Q: What does PBEsol on HSE06 geometries give for the (Si_Al–Sc_Al) defect complex in w-AlN (charge 0, spin 1/2, about C1 symmetry, nucleus: Sc with 4 N at 2.05 to 2.13 Å, part of the defect and with the most spin) (remark: not checked against measurements)?
A: The quadrupole coupling eQVzz/h of ⁴⁵Sc is -17.3 MHz.

Task: estimate the DD-PBE0 on HSE06 geometries result for the Sc_Mg defect in B1 MgO (charge 0, spin 1/2, about D4h symmetry, nucleus: Sc with 6 O at 2.14 to 2.21 Å, part of the defect and with the most spin) (remark: not checked against measurements).
Answer: quadrupole coupling eQVzz/h of ⁴⁵Sc -10.6 MHz